ZrSnS2Se2, 2D slab, -1.2% biaxial strain in its plane by GGA-PBE → average nearest-neighbour interatomic distance 2.628 Å, z_max − z_min of the atomic positions 3.334 Å, shortest Zr–X distance (X in the first shell) 2.595 Å, first-shell Zr bond distance (max.) 2.696 Å